First-principles data

At the HSE06 + SOC level, the In0.25Ga0.75As0.6875Sb0.3125/AlAs1−xSbx (x = 0.5) heterojunction, coherently strained to (001)-oriented InP shows an electron barrier from the first layer into the second of 0.637 eV, a hole barrier from the first layer into the second of 0.380 eV, a calculated first layer's gap of 0.550 eV and a calculated second layer's gap of 1.57 eV.
According to r2SCAN+rVV10, P4/nmm WO3(001) on Ia-3 Ho2O3(100) has a work of separation of 1.28 J/m², a shortest distance across of 1.89 Å and an interface dipole of 0.384 eV.
At the DFT (r2SCAN) level, BeGa2P4Sn in P-42m shows a density of 4.03 g/cm³ and a cohesive energy of 3.69 eV/atom.
At the r2SCAN with HSE06 band edges level, NiSi on InAlAs2(110) (remark: this method failed a lab check: a barrier's change between two contacts on one III–V crystal; this method failed a lab check: a barrier's change between two nitrides or other such compounds on Si or Ge) shows an electron barrier of 0.377 eV and a hole barrier of 0.983 eV.
At the r2SCAN+rVV10 level, Pm-3m ScRh3(111) on P63mc AlN(11-20) shows a shortest distance across of 2.13 Å and an interface dipole of 0.0802 eV.
At the HSE06 + SOC level, the In0.5625Ga0.4375As0.0625Sb0.9375/In0.5Al0.5As0.3125Sb0.6875 heterojunction, coherently strained to (001)-oriented In0.125Al0.875Sb shows an electron barrier from the first layer into the second of 0.324 eV, a hole barrier from the first layer into the second of 0.394 eV, a calculated first layer's gap of 0.190 eV and a calculated second layer's gap of 0.907 eV.
According to r2SCAN+rVV10 with HSE06 band edges, scheelite-type CaWO4(001)/orthorhombic AlGaN2(100) [wurtzite (11-20)] has a valence offset (film less substrate) of -1.65 eV and a conduction offset (film less substrate) of -0.461 eV.
At the r2SCAN+rVV10 with HSE06 band edges level, P63mc PbI2(0001) on R3m MoS2(0001) shows a valence offset (film less substrate) of -0.833 eV and a conduction offset (film less substrate) of -0.0454 eV.